1. Mn₂HfTiO₆ (R3): GGA-PBE formation energy per atom -2.4 eV atom⁻¹
2. In₄NPAs₂ (R3m): PET-MAD-S 1.6 (machine-learned potential) formation energy per atom -0.2 eV atom⁻¹